DFT-PBEsol gives KAs (001) (P2$_{1}$2$_{1}$2$_{1}$) (5.8 Å thick film) an IP of 2.11 eV.

hybrid DFT (HSE06) predicts that a (10-10) slab of BaZrO$_{3}$ (BZO) (R-3c) (5.1 Å thick film) has an IP of 5.27 eV.

N12 gives BeHg$_{3}$S$_{4}$ (100) (I-42m) (14.0 Å thick film) an IP of 6.11 eV.

DFT-PBEsol predicts that the (11-20) surface of Pb3CdSnS5 (R3m) (8.2 Å film) has an IP of 4.68 eV.

DFT (LDA) predicts that a sheet of LiO2Cl (P42/ncm) (1 layer) has an IP of 5.32 eV.

DFT (r2SCAN) predicts that FrNa$_{2}$P (100) (Pmmn) (9.9 Å thick film) has an IP of 2.76 eV.

r²SCAN+rVV10 predicts that monoclinic Sr$_{2}$ScSbO$_{6}$ (010) (5.7 Å thick film) has an IP of 5.22 eV.

TM gives ScInAl$_{2}$N$_{4}$ (010) (C2/m) (6.1 Å thick film) an IP of 4.28 eV.

OFR2 gives a 2D slab of CaS$_{2}$O$_{6}$ (R3) (2-layer) an IP of 8.03 eV.

DFT-PBEsol gives KCd$_{2}$F$_{5}$ (100) (Immm) (5.2 Å thick film) an IP of 6.84 eV.

DFT (r2SCAN) predicts that a 2D slab of PbI$_{2}$ (lead(II) iodide) (P3m1) (3-layer) has an IP of 6.46 eV.

DFT-PBEsol gives BaGaSbF (100) (P4/nmm) (9.6 Å thick film) an IP of 3.51 eV.

DFT-PBEsol gives KGdS$_{2}$ (11-20) (R-3m) (6.1 Å thick film) an IP of 4.15 eV.

DFT-PBEsol predicts that a (010) film of BaZnP (about 12 Å thick (on the ordered crystal's own axes), with Cu for the outermost Zn) has an IP of 2.79 eV.

DFT (LDA) predicts that a 2D slab of Sn$_{2}$S$_{3}$Te (C2/m) (2-layer) has an IP of 6.07 eV.

r²SCAN+SOC gives Ga$_{3}$Al$_{2}$P$_{4}$Sb (11-20) (R3m) (3.9 Å thick film) an IP of 5.74 eV.